DFT results

* C12H9ClN2O4 (#2): r²SCAN+rVV10 ΔE(VB1–VB2) 0.06 eV
* NaInSeS (I212121): r²SCAN+rVV10 ΔE(VB1–VB2) 0.34 eV
* As2 O6 Tl1 (#162): DFT (r2SCAN) ΔE(VB1–VB2) 0.66 eV
* Al1 Bi1 O6 Sr3 (#14): DFT (r2SCAN) ΔE(VB1–VB2) 0.00 eV
* Cu1 Fr5 O2 Se1 (#123): r²SCAN+rVV10 ΔE(VB1–VB2) 0.00 eV
* C10H9Br4N3Pt (#11): r²SCAN+rVV10 ΔE(VB1–VB2) 0.18 eV
* Br8 In2 Rb1 Tl1 (#82): r²SCAN+rVV10 ΔE(VB1–VB2) 0.11 eV
* double perovskite LiBa2ReO6: DFT (r2SCAN) ΔE(VB1–VB2) 0.00 eV
* c-boron arsenide: DFT (r2SCAN) ΔE(VB1–VB2) 0.00 eV
* Bi3 O14 Sr2 V3 (#2): DFT (r2SCAN) ΔE(VB1–VB2) 0.03 eV
* B2 C8 Hg1 N8 (#164): r²SCAN+rVV10 ΔE(VB1–VB2) 0.00 eV
* Er1 K2 Nd1 Te4 (#10): r²SCAN+rVV10 ΔE(VB1–VB2) 0.00 eV
* C10H20ClNO3 (Cc): r²SCAN+rVV10 ΔE(VB1–VB2) 0.00 eV
* C8H16N6O6S2 (#2): r²SCAN+rVV10 ΔE(VB1–VB2) 0.01 eV
* Ag1 In5 Te8 (#111): r²SCAN+rVV10 ΔE(VB1–VB2) 0.00 eV
* Au1 La1 S3 Sr1 (#63): DFT (r2SCAN) ΔE(VB1–VB2) 0.00 eV
* Rb2HoYSe4 (P2/m): r²SCAN+rVV10 ΔE(VB1–VB2) 0.00 eV
* Pd1 Sr1 Te1 (#194): r²SCAN+rVV10 ΔE(VB1–VB2) 0.00 eV
* AsHSe2 (P-1): r²SCAN+rVV10 ΔE(VB1–VB2) 0.18 eV
* C10H24CdCl2N4S2 (#2): r²SCAN+rVV10 ΔE(VB1–VB2) 0.19 eV
* TlYSnBr6 (P-31c): r²SCAN+rVV10 ΔE(VB1–VB2) 0.25 eV
* tungstic oxide (#185): DFT (r2SCAN) ΔE(VB1–VB2) 0.00 eV
* C15H12BrClN2O3 (#9): r²SCAN+rVV10 ΔE(VB1–VB2) 0.00 eV
* Ba3 Mo1 O9 Y2 (#15): DFT (r2SCAN) ΔE(VB1–VB2) 0.00 eV